Al2O3 on In3GaZn2O8 (both amorphous), mean line of the regular Ga atoms inside the amorphous In3GaZn2O8 in a stack by HSE06 ΔSCF (remark: one small model of the interface) -> difference of the Ga 2p binding energy from that of gaseous GaCl3 (the solid's counted from the valence band maximum of amorphous In3GaZn2O8, and the gas's from the vacuum level) -10.93 eV
Ga-terminated GaAs(001)/HfO2 heterostructure, mean line of the regular Ga atoms inside the GaAs in a stack by HSE06 ΔSCF (remark: one small model of the interface) -> difference of the Ga 2p binding energy from that of gaseous GaCl3 (the solid's counted from the valence band maximum of GaAs, and the gas's from the vacuum level) -9.62 eV
HfO2 on In3GaZn2O8 (both amorphous), mean line of the regular Ga atoms inside the amorphous In3GaZn2O8 in a stack by HSE06 ΔSCF (remark: one small model of the interface) -> difference of the Ga 2p binding energy from that of gaseous GaCl3 (the solid's counted from the valence band maximum of amorphous In3GaZn2O8, and the gas's from the vacuum level) -11.26 eV
a-SiO2/a-InGaZnO4 stack (model 2), mean line of the regular Ga atoms inside the amorphous InGaZnO4 in a stack by HSE06 ΔSCF (remark: one small model of the interface) -> difference of the Ga 2p binding energy from that of gaseous GaCl3 (the solid's counted from the valence band maximum of amorphous InGaZnO4, and the gas's from the vacuum level) -11.16 eV
Si3N4 film on the GaN(1-100) substrate, mean line of the regular Ga atoms inside the GaN in a stack by PBEsol ΔSCF on HSE06 geometries (remark: one small model of the interface) -> difference of the Ga 2p binding energy from that of gaseous GaCl3 (the solid's counted from the valence band maximum of GaN, and the gas's from the vacuum level) -10.27 eV
Al2O3 on Ga-terminated GaAs(001), mean line of the regular Ga atoms inside the GaAs in a stack by r2SCAN ΔSCF on HSE06 geometries (remark: one small model of the interface) -> difference of the Ga 2p binding energy from that of gaseous GaCl3 (the solid's counted from the valence band maximum of GaAs, and the gas's from the vacuum level) -9.40 eV
Al2O3 on Al0.25Ga0.75N(0001), mean line of the regular Ga atoms inside the Al0.25Ga0.75N in a stack by PBEsol ΔSCF on HSE06 geometries (remark: one small model of the interface; the glass has partly ordered) -> difference of the Ga 2p binding energy from that of gaseous GaCl3 (the solid's counted from the valence band maximum of Al0.25Ga0.75N, and the gas's from the vacuum level) -10.32 eV
SiO2 film on the GaN(1-100) substrate, mean line of the regular Ga atoms inside the GaN in a stack by HSE06 ΔSCF (remark: one small model of the interface) -> difference of the Ga 2p binding energy from that of gaseous GaCl3 (the solid's counted from the valence band maximum of GaN, and the gas's from the vacuum level) -11.11 eV
Al2O3/In0.5Ga0.5As(001) with the substrate ending in a cation plane, mean line of the regular Ga atoms inside the In0.5Ga0.5As in a stack by PBEsol ΔSCF on HSE06 geometries (remark: one small model of the interface; the alloy is an ordered stand-in) -> difference of the Ga 2p binding energy from that of gaseous GaCl3 (the solid's counted from the valence band maximum of In0.5Ga0.5As, and the gas's from the vacuum level) -9.05 eV
pseudomorphic GaP on Si(001), mean line of the regular Ga atoms inside the GaP in a stack by HSE06 ΔSCF (remark: one small model of the interface) -> difference of the Ga 2p binding energy from that of gaseous GaCl3 (the solid's counted from the valence band maximum of Si, and the gas's from the vacuum level) -9.28 eV
HfO2 on InGaZnO4 (both amorphous), mean line of the regular Ga atoms inside the amorphous InGaZnO4 in a stack by r2SCAN ΔSCF on HSE06 geometries (remark: one small model of the interface) -> difference of the Ga 2p binding energy from that of gaseous GaCl3 (the solid's counted from the valence band maximum of amorphous InGaZnO4, and the gas's from the vacuum level) -10.42 eV
HfO2 film on the GaN(0001) substrate, mean line of the regular Ga atoms inside the GaN in a stack by HSE06 ΔSCF (remark: one small model of the interface) -> difference of the Ga 2p binding energy from that of gaseous GaCl3 (the solid's counted from the valence band maximum of GaN, and the gas's from the vacuum level) -11.13 eV
Al2O3 on InGa3Zn2O8 (both amorphous), mean line of the regular Ga atoms inside the amorphous InGa3Zn2O8 in a stack by PBEsol ΔSCF on HSE06 geometries (remark: one small model of the interface) -> difference of the Ga 2p binding energy from that of gaseous GaCl3 (the solid's counted from the valence band maximum of amorphous InGa3Zn2O8, and the gas's from the vacuum level) -10.00 eV